{"compound": "KSbO3", "space_group": "R-3", "system": "(10-11) surface, 18.2 Å film", "method": "r2SCAN", "specific surface energy [J/m²]": 0.73}